{"compound": "alpha-WO3", "space_group": "P4/ncc", "method": "DD-r2SCANH with spin-orbit coupling", "smallest vertical gap relative to the band gap Eg, both from DD-r2SCANH [eV]": 0.00}
{"compound": "BaYCuSe3", "space_group": "Cmcm", "method": "DD-r2SCANH with spin-orbit coupling", "smallest vertical gap relative to the band gap Eg, both from DD-r2SCANH [eV]": 0.29}
{"compound": "Mg2Cd3TeS4", "space_group": "I-4m2", "method": "DD-r2SCANH with spin-orbit coupling", "smallest vertical gap relative to the band gap Eg, both from DD-r2SCANH [eV]": 0.00}
{"compound": "Ac3AlO6", "space_group": "Cmc21", "method": "DD-r2SCANH with spin-orbit coupling", "smallest vertical gap relative to the band gap Eg, both from DD-r2SCANH [eV]": 0.00}
{"compound": "SrCa2Al2N4", "space_group": "Pnna", "method": "DD-r2SCANH with spin-orbit coupling", "smallest vertical gap relative to the band gap Eg, both from DD-r2SCANH [eV]": 0.00}
{"compound": "CuTaS3", "space_group": "Pnma", "method": "DD-r2SCANH with spin-orbit coupling", "smallest vertical gap relative to the band gap Eg, both from DD-r2SCANH [eV]": 0.04}
{"compound": "bulk Janus 3R-MoSeS", "method": "DD-r2SCANH with spin-orbit coupling", "smallest vertical gap relative to the band gap Eg, both from DD-r2SCANH [eV]": 0.61}
{"compound": "GaTe", "space_group": "R3m", "method": "DD-r2SCANH with spin-orbit coupling", "smallest vertical gap relative to the band gap Eg, both from DD-r2SCANH [eV]": 0.34}
{"compound": "Zn3IO5F3", "space_group": "Cmmm", "method": "DD-r2SCANH with spin-orbit coupling", "smallest vertical gap relative to the band gap Eg, both from DD-r2SCANH [eV]": 0.03}
{"compound": "Ba2WMoO8", "space_group": "I-4", "method": "DD-r2SCANH with spin-orbit coupling", "smallest vertical gap relative to the band gap Eg, both from DD-r2SCANH [eV]": 0.07}
{"compound": "Ag2ZnGeS4", "space_group": "Pc", "method": "DD-r2SCANH with spin-orbit coupling", "smallest vertical gap relative to the band gap Eg, both from DD-r2SCANH [eV]": 0.00}
{"compound": "Al2SnS4", "space_group": "I422", "method": "DD-r2SCANH with spin-orbit coupling", "smallest vertical gap relative to the band gap Eg, both from DD-r2SCANH [eV]": 0.32}
{"compound": "Ga3AlN4", "space_group": "Pmn21", "method": "DD-r2SCANH with spin-orbit coupling", "smallest vertical gap relative to the band gap Eg, both from DD-r2SCANH [eV]": 0.00}
{"compound": "Zn2SnO4", "space_group": "P4122", "method": "DD-r2SCANH with spin-orbit coupling", "smallest vertical gap relative to the band gap Eg, both from DD-r2SCANH [eV]": 0.00}
{"compound": "LiCu3S2", "space_group": "Pn-3m", "method": "DD-r2SCANH with spin-orbit coupling", "smallest vertical gap relative to the band gap Eg, both from DD-r2SCANH [eV]": 0.00}
{"compound": "Na3CuTe2", "space_group": "Ibam", "method": "DD-r2SCANH with spin-orbit coupling", "smallest vertical gap relative to the band gap Eg, both from DD-r2SCANH [eV]": 0.00}